DFT results

At the HSE06 on r2SCAN geometries level, a Zn atom (bonded to 4 O at 1.94 to 2.02 Å) in low-density a-InGaZnO4 (ρ = 5.24 g/cm³) (quenched sample no. 2, free of defects) (remark: such values missed their lab check; a learned potential made the glass) shows a QCC C_Q for Zn-67 of 53.8 MHz.